Calculated properties

At the r²SCAN+rVV10 on r²SCAN geometries level, (10-10) cleavage through a layer of interstitial H in GaN (space group P63mc) (WZ phase, H coverage of the plane 12.09 nm⁻² = 2 per 1×1 surface cell, cell charge q = 0, interlayer distance at the cut 1.84 Å, both surfaces Ga–N terminated) (remark: not checked against measurements; the guests shear the closed cell, which makes the changes in the works too low; the guests' form in the crystal is probably only metastable) shows a peak traction (in rigid separation, estimated at r2SCAN's peak opening) of 11.7 GPa and a relative change in the peak traction (from the pure crystal's, estimated at r2SCAN's peak opening) of -69.6 %.

At the DFT (r2SCAN) level, a Zn substitutional on Al (Zn_{Al}) in ordered Ga0.25Al0.75P (space group P-43m) (ordered phase of the alloy) shows a unpaired electrons (charge 0) of 1 and a unpaired electrons (charge -1) of 0.0.

According to HSE06-D3(BJ)//r²SCAN+rVV10 with a ωB97M-V cluster correction, the etch step (*Ge)2GeBr2 → the surface without it + GeBr2(g) (GeBr2 leaving; once the site has reacted with 1 HBr) on Ge(100)-(2×1), with one H on each dimer atom (1.28 nm² cell) (remark: r2SCAN+rVV10 missed its lab check on barriers; a lower path may exist; no saddle was found) has an activation barrier of 2.91 eV.

According to HSE06-D3(BJ)//r²SCAN+rVV10, the etch step (*N)2(*NH)SiF + H2O(g) → (*N)2SiF(OH)···*NH2 (H2O adding across the Si-N back bond (to *NH)) on a-Si3N4 (NH2 areal density = 4.3 nm⁻², NH areal density = 4.3 nm⁻²) (reacting Si with initial Si–F 1.61 Å and Si–N 1.70, 1.78 and 1.82 Å, 1.16 nm² supercell) (remark: one patch of a glass that a learned potential made; one site of one small amorphous model; the surface is metastable, as it has a lower form) has a theoretical gap of the thin slab with its surface states (before the step) of 4.55 eV, a highest occupied level of the slab (before the step, relative to vacuum) of -5.40 eV, a lowest unoccupied level of the slab (before the step, relative to vacuum) of -0.85 eV and a theoretical gap of the thin slab with its surface states (at the transition state) of 4.49 eV.

At the r²SCAN+rVV10 level, Re_3 on single-layer MoTe2 (most favorable stacked or standing-up configuration) shows a shortest Re-Re distance within the cluster of 2.26 Å, a shortest distance to a surface Te atom of 2.56 Å, a net Bader charge on the cluster of 0.20 e, a net Hirshfeld spin moment on the cluster of 0.8 μB and an adhesion energy against the free cluster frozen in this shape (positive if bound) of 4.08 eV.

According to rev-vdW-DF2, subsurface interstitial B under the TiN(100) surface (1.4 B atoms/nm², most stable site up to 2.15 Å deep) has a largest displacement of a host atom of 1.19 Å and a strain energy of the host lattice of 4.63 eV.

According to DFT (r2SCAN), diffusion of the pair of substitutional Cu and a vacancy on Si sites along the (211) twin boundary in C11b MoSi2 (remark: not checked against measurements) has a segregation energy from the same defect in bulk MoSi2 (negative if bound) of -1.89 eV.

At the rev-vdW-DF2//r²SCAN+rVV10 level, the reaction HF(g) → HF(surface, split or whole) on initially bare α-Al2O3(1-102) slab carrying 12.3 adsorbed HF per nm² (simulation cell with a 1.22 nm² cross-section parallel to the surface) (remark: not checked against measurements; a rebuilt layer, which a real surface needn't reach) shows a mean reaction energy (from zero up to this coverage) of -1.60 eV and a mean reaction energy (from 8.2 per nm² up to this coverage) of -0.76 eV.